amorphous Al2O3 with 7.2 OH per nm², I atom (in a molecule with no bond to the surface; accepting 2 H bonds from O) of intact adsorbed SiH2I2, coverage 0.90 per nm²
functional: r2SCAN ΔSCF on r2SCAN+rVV10 geometries
remark: not checked against measurements; one small patch, and a learned potential made the glass; the surface is metastable, as it has a lower form; partly dissociated, with a bond stretched by over 18%; a bond of the surface opens
core-level I 3d5/2 binding-energy shift (relative to I bonded to Si in gaseous SiH2I2): -2.97 eV
initial-state part of the I 3d5/2 shift (relative to I bonded to Si in gaseous SiH2I2): -1.84 eV
final-state (screening) part of the I 3d5/2 shift (relative to I bonded to Si in gaseous SiH2I2): -1.13 eV

bare Cu(111) slab, I atom (bonded to Hf, and to Cu of the surface; one of 2 alike) of intact adsorbed HfI4, at a coverage of 1.14/nm²
functional: PBEsol ΔSCF on r2SCAN+rVV10 geometries
remark: not checked against measurements
core-level I 3d5/2 binding-energy shift (relative to I bonded to Hf in gaseous HfI4, after adding the adsorbate-free surface's work function): -1.71 eV

adsorbate-free Si(100) with buckled Si-Si dimers in a p(2×2) arrangement, I atom (bonded to Hf, and to Si of the surface; one of 2 alike) of intact adsorbed HfI4, at a coverage of 0.85/nm²
functional: r2SCAN ΔSCF on r2SCAN+rVV10 geometries
remark: not checked against measurements
core-level I 3d5/2 binding-energy shift (relative to I bonded to Hf in gaseous HfI4): -0.99 eV
initial-state part of the I 3d5/2 shift (relative to I bonded to Hf in gaseous HfI4): 0.86 eV
final-state (screening) part of the I 3d5/2 shift (relative to I bonded to Hf in gaseous HfI4): -1.85 eV

0.25 ML O(fcc)/Ir(111)-(2×2), I atom (bonded to Hf, and to 2 Ir of the surface; one of 2 alike) of intact adsorbed HfI4, at a coverage of 0.98/nm²
functional: RPBE ΔSCF on r2SCAN+rVV10 geometries
remark: not checked against measurements; partly dissociated, with a bond stretched by over 18%; at best metastable, as a reacted form is lower; a bond of the surface opens
core-level I 3d5/2 binding-energy shift (relative to I bonded to Hf in gaseous HfI4, after adding the adsorbate-free surface's work function): -1.26 eV

hydroxylated monoclinic ZrO2(-111), with 4.5 bridging OH per nm², I atom (bonded to 2 Zr of the surface) of reacted SiH2I2 (split into SiH2 (on O and Zr), I (on Zr) and I (with no bond to the surface)), coverage 0.75 per nm²
functional: PBEsol ΔSCF on r2SCAN+rVV10 geometries
remark: not checked against measurements; other products may be lower
core-level I 3d5/2 binding-energy shift (relative to I bonded to Si in gaseous SiH2I2): -3.06 eV

OH-terminated amorphous SiO2 (4.1 OH nm⁻²), I atom (bonded to Ti; accepting an H bond from O; one of 2 alike) of intact adsorbed TiI4, at a coverage of 0.69/nm²
functional: PBEsol ΔSCF on r2SCAN+rVV10 geometries
remark: not checked against measurements; one small patch, and a learned potential made the glass; the surface is metastable, as it has a lower form
core-level I 3d5/2 binding-energy shift (relative to I bonded to Ti in gaseous titanium tetraiodide): -1.42 eV

OH-terminated amorphous InGaZnO4 (6.9 OH nm⁻²), I atom (bonded to Si; accepting 2 H bonds from O) of intact adsorbed SiH2I2, at a coverage of 0.86/nm²
functional: PBEsol ΔSCF on r2SCAN+rVV10 geometries
remark: not checked against measurements; one small patch, and a learned potential made the glass; the surface is metastable, as it has a lower form; at best metastable, as a reacted form is lower
core-level I 3d5/2 binding-energy shift (relative to I bonded to Si in gaseous SiH2I2): -2.52 eV

clean (010)-oriented NiSi surface (Pnma convention, b shorter than a and c), I atom (in I2Si; bonded to Si, and to Ni of the surface; one of 2 alike) of reacted SiI4 (split into I2Si (on Ni and Si) and 2 × I (on Ni and Si)), at a coverage of 0.89/nm²
functional: r2SCAN ΔSCF on r2SCAN+rVV10 geometries
remark: not checked against measurements; the thin slab distorts; the surface is metastable, as it has a lower form; other products may be lower
core-level I 3d5/2 binding-energy shift (relative to I bonded to Si in gaseous SiI4, after adding the adsorbate-free surface's work function): -2.14 eV
initial-state part of the I 3d5/2 shift (relative to I bonded to Si in gaseous SiI4, after adding the adsorbate-free surface's work function): 0.35 eV
final-state (screening) part of the I 3d5/2 shift (relative to I bonded to Si in gaseous SiI4, after adding the adsorbate-free surface's work function): -2.49 eV

bare RuAl(110) surface, I atom (bonded to Ti, and to 2 Ru of the surface; one of 3 alike) of intact adsorbed TiI4, at a coverage of 1.00/nm²
functional: r2SCAN ΔSCF on r2SCAN+rVV10 geometries
remark: not checked against measurements; partly dissociated, with a bond stretched by over 18%; at best metastable, as a reacted form is lower
core-level I 3d5/2 binding-energy shift (relative to I bonded to Ti in gaseous titanium tetraiodide, after adding the adsorbate-free surface's work function): -1.46 eV
initial-state part of the I 3d5/2 shift (relative to I bonded to Ti in gaseous titanium tetraiodide, after adding the adsorbate-free surface's work function): 0.84 eV
final-state (screening) part of the I 3d5/2 shift (relative to I bonded to Ti in gaseous titanium tetraiodide, after adding the adsorbate-free surface's work function): -2.30 eV

fluorinated monoclinic HfO2(-111) surface (18.3 F/nm²), I atom (bonded to Hf of the surface) of reacted HfI4 (split into HfI3 (on F) and I (on Hf)), at a coverage of 0.76/nm²
functional: HSE06 ΔSCF on r2SCAN+rVV10 geometries
remark: not checked against measurements; the surface is metastable, as it has a lower form; other products may be lower
core-level I 3d5/2 binding-energy shift (relative to I bonded to Hf in gaseous HfI4): -1.11 eV

bare NiAl(110) surface, I atom (in I3Ti; bonded to Ti; one of 2 alike) of reacted TiI4 (split into I3Ti (on Ni) and I (on Al and Ni)), at a coverage of 1.08/nm²
functional: r2SCAN ΔSCF on r2SCAN+rVV10 geometries
remark: not checked against measurements; other products may be lower
core-level I 3d5/2 binding-energy shift (relative to I bonded to Ti in gaseous titanium tetraiodide, after adding the adsorbate-free surface's work function): -1.76 eV
initial-state part of the I 3d5/2 shift (relative to I bonded to Ti in gaseous titanium tetraiodide, after adding the adsorbate-free surface's work function): 0.23 eV
final-state (screening) part of the I 3d5/2 shift (relative to I bonded to Ti in gaseous titanium tetraiodide, after adding the adsorbate-free surface's work function): -1.99 eV

TiSi2(001) (Strukturbericht C54, clean surface), I atom (bonded to Ti of the surface; one of 2 alike) of reacted SiH2I2 (split into SiH2 (on Si and Ti) and 2 × I (on Ti)), at a coverage of 0.64/nm²
functional: PBEsol ΔSCF on r2SCAN+rVV10 geometries
remark: not checked against measurements; the thin slab distorts; the surface is metastable, as it has a lower form; other products may be lower
core-level I 3d5/2 binding-energy shift (relative to I bonded to Si in gaseous SiH2I2, after adding the adsorbate-free surface's work function): -3.76 eV

O-precovered Ru(0001) (0.25 ML, hcp sites, 2×2), I atom (bonded to Hf) of intact adsorbed HfI4, at a coverage of 0.99/nm²
functional: PBEsol ΔSCF on r2SCAN+rVV10 geometries
remark: not checked against measurements; partly dissociated, with a bond stretched by over 18%; a bond of the surface opens
core-level I 3d5/2 binding-energy shift (relative to I bonded to Hf in gaseous HfI4, after adding the adsorbate-free surface's work function): -1.78 eV

bare Mo(110) slab, I atom (bonded to 3 Mo of the surface; one of 2 alike) of reacted SiH2I2 (split into Si (on Mo), 2 × H (on Mo) and 2 × I (on Mo)), at a coverage of 0.89/nm²
functional: r2SCAN ΔSCF on r2SCAN+rVV10 geometries
remark: not checked against measurements; other products may be lower
core-level I 3d5/2 binding-energy shift (relative to I bonded to Si in gaseous SiH2I2, after adding the adsorbate-free surface's work function): -1.81 eV
initial-state part of the I 3d5/2 shift (relative to I bonded to Si in gaseous SiH2I2, after adding the adsorbate-free surface's work function): 1.09 eV
final-state (screening) part of the I 3d5/2 shift (relative to I bonded to Si in gaseous SiH2I2, after adding the adsorbate-free surface's work function): -2.90 eV